r2SCAN+rVV10 run on C4H3N5 (P21/c) finished: first-neighbor distance r(C–H) = 1.08 Å, minimum N–N interatomic distance = 1.30 Å, first-neighbor distance r(C–N) = 1.32 Å
r2SCAN+U run on Li2YUF8 (I-4) finished: first-neighbor distance r(Li–F) = 1.90 Å, first-neighbor distance r(Y–F) = 2.25 Å, first-neighbor distance r(U–F) = 2.40 Å
r2SCAN meta-GGA run on LaNi2GaSb (P4/nmm) finished: first-neighbor distance r(Ni–Ga) = 2.44 Å, first-neighbor distance r(Ni–Sb) = 2.52 Å, first-neighbor distance r(La–Ga) = 3.27 Å
r2SCAN meta-GGA run on Sr₂Pb₂ErCu₃O₈ (P4/mmm) finished: first-neighbor distance r(Cu–O) = 1.84 Å, first-neighbor distance r(Pb–O) = 2.16 Å, first-neighbor distance r(Er–O) = 2.37 Å, first-neighbor distance r(Sr–O) = 2.58 Å
r2SCAN meta-GGA run on La₄MgNi (F4̄3m) finished: first-neighbor distance r(La–Ni) = 2.90 Å, minimum Mg–Mg interatomic distance = 3.14 Å, first-neighbor distance r(La–Mg) = 3.49 Å
r2SCAN meta-GGA run on LaAu₂InGe (P4/nmm) finished: first-neighbor distance r(Au–Ge) = 2.49 Å, first-neighbor distance r(Au–In) = 2.79 Å, first-neighbor distance r(La–Ge) = 3.35 Å
r2SCAN meta-GGA run on Ba2Mg16Al (R3m) finished: first-neighbor distance r(Mg–Al) = 2.92 Å, minimum Mg–Mg interatomic distance = 3.01 Å, first-neighbor distance r(Ba–Al) = 3.63 Å, first-neighbor distance r(Ba–Mg) = 3.76 Å
r2SCAN meta-GGA run on delta-zirconium dihydride finished: first-neighbor distance r(Zr–H) = 2.08 Å
r2SCAN meta-GGA run on NaCdIn2 (Cmcm) finished: first-neighbor distance r(Cd–In) = 2.92 Å, first-neighbor distance r(Na–Cd) = 3.20 Å
r2SCAN+rVV10 run on TlCa₂PuBr₈ (P2/m) finished: first-neighbor distance r(Ca–Br) = 2.84 Å, first-neighbor distance r(Pu–Br) = 2.85 Å, first-neighbor distance r(Tl–Br) = 3.17 Å
r2SCAN+U+rVV10 run on BaMnO₂I (Cmcm) finished: first-neighbor distance r(Mn–O) = 1.90 Å, first-neighbor distance r(Ba–O) = 2.70 Å, first-neighbor distance r(Mn–I) = 3.35 Å
r2SCAN meta-GGA run on Er₅Ir₄Si₁₀ (P4/mbm) finished: minimum Si–Si interatomic distance = 2.35 Å, first-neighbor distance r(Ir–Si) = 2.37 Å, first-neighbor distance r(Er–Si) = 2.85 Å